{"formula": "YPtSn₃", "sg": "No. 107", "xc": "DFT-r2SCAN", "mean interband ε2 from 800 to 2500 nm": 38}
{"formula": "Ti₂AlSb₃", "sg": "No. 115", "xc": "DFT-r2SCAN", "mean interband ε2 from 800 to 2500 nm": 19}
{"formula": "Np₂Be₄AlSi₃", "sg": "No. 115", "xc": "DFT-r2SCAN", "mean interband ε2 from 800 to 2500 nm": 31}
{"formula": "Sc₄SiCSb", "sg": "No. 63", "xc": "DFT-r2SCAN", "mean interband ε2 from 800 to 2500 nm": 16}